PBEsol+DMFT run on ZnFe2RuC (P4/mmm) finished: max. long-lived d moment (PM state) = 1.383 Bohr magnetons, highest instantaneous on-site magnetic moment of the d electrons = 2.084 Bohr magnetons, quasiparticle mass enhancement = 3.606